Computed values

Crystal	Symmetry	Method	Total magnetic moment per atom [Bohr magnetons per atom]
Mn3Ti2SnO12	Cmm2, no. 35	r2SCANh	0.17
MnBeB3	P21/m, no. 11	DFT (r2SCAN)	0.00
In2GeS	Pna21, no. 33	hybrid DFT (HSE06)	0.00
AgCuF5	P-1, no. 2	DFT (r2SCAN)	0.00